K5AuI4 (space group No. 139), neutral interstitial Li, 30-atom supercell, referenced to the pure elements | SCAN (remark: doubtful: it includes the strain energy of another functional's geometry) | defect formation enthalpy ΔHf: 0.94 eV
SnGe3 (space group R3m), neutral Ge-on-Sn antisite (site 1 of 2), 32-atom cell, Ge-rich | HSE06 (remark: doubtful: it includes the strain energy of another functional's geometry) | defect formation enthalpy ΔHf: 0.13 eV
HfNb2VN4 (space group P3m1), neutral Nb-on-V antisite, 32-atom cell, from the pure elements | MS-PBEl (remark: doubtful: it includes the strain energy of another functional's geometry) | defect formation enthalpy ΔHf: -0.54 eV
LaAl2Si2 (space group No. 164), neutral interstitial N, 45-atom supercell, referenced to the pure elements | PET-OMat-S (machine-learned potential) | defect formation enthalpy ΔHf: -0.74 eV